DFT results

- bismuth triselenide (Bi2Se3) [P21/m]: r2SCAN+rVV10 shortest Bi–Se distance 2.80 Å
- Bi4InSe7 [P-3m1]: r2SCAN+rVV10 shortest Bi–Se distance 2.84 Å, shortest In–Se distance 2.89 Å
- La3AlTiS7 [P63]: DFT (r2SCAN) shortest Al–S distance 2.24 Å, shortest Ti–S distance 2.54 Å, shortest La–S distance 2.90 Å
- CuGeIrS4 [Imma]: DFT (r2SCAN) shortest Cu–S distance 2.30 Å, shortest Ir–S distance 2.36 Å, shortest Ge–S distance 2.38 Å
- Pm7AgCl12 [R-3]: r2SCAN+rVV10 shortest Pm–Cl distance 2.82 Å, shortest Ag–Pm distance 2.89 Å
- Bi4Ru6O19 [P1]: DFT (r2SCAN) shortest Ru–O distance 1.87 Å, shortest Bi–O distance 2.23 Å
- Hf2Se3S3 [Pm]: r2SCAN+rVV10 shortest S–S distance 2.09 Å, shortest Se–S distance 2.23 Å, shortest Hf–S distance 2.59 Å, shortest Hf–Se distance 2.71 Å
- Ca2ZrTiGe2O10 [P-1]: DFT (r2SCAN) shortest Ge–O distance 1.74 Å, shortest Ti–O distance 1.87 Å, shortest Zr–O distance 2.04 Å, shortest Ca–O distance 2.29 Å
- tetragonal calcium titanium oxide [I4/mcm]: DFT (r2SCAN) shortest Ti–O distance 1.94 Å, shortest Ca–O distance 2.43 Å
- O3-type sodium chromium disulfide: DFT (r2SCAN) shortest Cr–S distance 2.44 Å, shortest Na–S distance 2.83 Å
- K2ThTeO6 [Fm-3m]: DFT (r2SCAN) shortest Te–O distance 1.93 Å, shortest Th–O distance 2.29 Å, shortest K–O distance 2.99 Å
- Hg2GeSiP4 [I-4]: DFT (r2SCAN) shortest Si–P distance 2.26 Å, shortest Ge–P distance 2.34 Å, shortest Hg–P distance 2.55 Å
- SrFeIrO6 [P312]: r2SCAN+U shortest Ir–O distance 1.92 Å, shortest Fe–O distance 1.95 Å, shortest Sr–O distance 2.51 Å
- YBi2O4I [P4/mmm]: DFT (r2SCAN) shortest Bi–O distance 2.24 Å, shortest Y–O distance 2.39 Å, shortest Bi–I distance 3.65 Å
- BeB2C2 [Pmmn]: DFT (r2SCAN) shortest B–C distance 1.54 Å, shortest Be–C distance 1.82 Å
- molybdenum dibromide dioxide (MoO2Br2) [Cc]: r2SCAN+rVV10 shortest Mo–O distance 1.72 Å, shortest Mo–Br distance 2.46 Å